Calculated properties

Ca<sub>6</sub>BiAsN<sub>2</sub> (Fm-3m) by r²SCAN -> magnetization M 0.0 Bohr magnetons per atom
cubic Na<sub>3</sub>SbSe<sub>4</sub> (I-43m) by r²SCAN -> formation energy from the elements -0.9 eV per atom
HoLuNb<sub>2</sub>C<sub>4</sub> (Imma) by r²SCAN -> formation energy from the elements -0.6 eV per atom
CaHf<sub>3</sub>S<sub>6</sub> (C2/m) by PBEsol -> formation energy from the elements -1.8 eV per atom